Formula & Symmetry & Case & Theory & Remark & Result \\
\hline
tetragonal (P42/nmc) HfO2 with Y on 6.25% of the cation sites and Mo on 3.12% of the cation sites & - & stress-free, one quasi-random Hf29Y2MoO64 cell & r2SCAN+rVV10 & - & theoretical density 10.089 g/cm³ \\
orthorhombic titanium disilicide (TiSi2) & Fddd & random distribution of Zn on the Si sublattice, defect-to-lattice-site ratio 2.9:100, corresponding to 4% of the silicon positions & DFT-PBEsol & - & calculated density 4.27 g/cm³; volume change relative to the perfect crystal with the same number of lattice sites (uncertainty at least 0.5 percentage points) 0.8 % \\
cubic copper (Cu) & Fm-3m & random distribution of Zr on the Cu sublattice, c = 5.8/100 per lattice site & DFT-PBEsol & - & calculated density 9.06 g/cm³; volume change relative to the perfect crystal with the same number of lattice sites (uncertainty at least 0.5 percentage points) 6.0 % \\
gadolinium-doped Hf0.75Zr0.25O2 in the polar Pca2_1 phase, Gd on 6.25% of cation sites with compensating V_O on 1.56% of O sites & - & zero pressure, one Hf23Zr7Gd2O63 SQS & r2SCAN+rVV10 & - & theoretical density 9.331 g/cm³; effective IR-active phonon frequency 303 cm-1 \\
solid Ti(C16H29Si)(C7H7) (C16H29Si has SMILES Cc1c(C(C)C)c(C(C)C)c(C)[c-]1[Si](C)(C)C, C7H7 has SMILES C1=CC=C[CH-]C=C1) & - & molecular crystal, space group Cmce, 4 formula units per primitive cell, hypothetical packing copied from the Zr analogue & rev-vdW-DF2 & - & crystal density 1.242 g/cm³; shortest unit-cell edge 13.769 Å; lattice constant along the cell axis of intermediate length 14.541 Å; maximum cell length 20.750 Å \\
cubic cobalt disilicide (CoSi2) & Fm-3m & random distribution of Cu on the Co sublattice, defect-to-lattice-site ratio 5.8:100, corresponding to 17% of the cobalt positions & DFT-PBEsol & - & calculated density 5.05 g/cm³; volume change relative to the perfect crystal with the same number of lattice sites (uncertainty at least 0.5 percentage points) 1.5 % \\
solid Ga(thd)3 & - & molecular crystal, space group C2/c, 4 formula units per primitive cell, hypothetical packing copied from the Sc analogue, an ordered model of a disordered crystal & rev-vdW-DF2 & - & crystal density 1.141 g/cm³; lattice repeat distance along the unique axis 17.214 Å \\
Fe(C7H4F6P)2 (solid) & - & C2/c molecular crystal with 2 formula units in the primitive unit cell & rev-vdW-DF2 & - & crystal density 2.029 g/cm³; lattice repeat distance along the unique axis 9.710 Å; lowest optic mode frequency at the Brillouin-zone centre 25 cm-1 \\
cubic molybdenum (Mo) & Im-3m & random distribution of Cu on the Mo sublattice, c = 12.0/100 per lattice site & DFT-PBEsol & - & calculated density 10.3 g/cm³; volume change relative to the perfect crystal with the same number of lattice sites (uncertainty at least 0.5 percentage points) -2.4 % \\
trigonal Ni2Al3 & P-3m1 & random distribution of Cl on the Ni sublattice, defect-to-lattice-site ratio 6.0:100, corresponding to 15% of the nickel positions & DFT-PBEsol & the lattice partly rebuilt itself on relaxing & calculated density 4.43 g/cm³; volume change relative to the perfect crystal with the same number of lattice sites (uncertainty at least 0.5 percentage points) 6.5 % \\
solid Ti(C12H21Si)2(NH2) (C12H21Si has SMILES Cc1c(C)c([Si](C)(C)C)[c-](C)c1C) & - & P-1 molecular crystal with 2 formula units in the primitive unit cell & rev-vdW-DF2 & - & crystal density 1.213 g/cm³ \\
glassy Si2N2O & - & - & r2SCAN+rVV10 & a learned potential made the glass & mass density, ρ 2.84 g/cm³ \\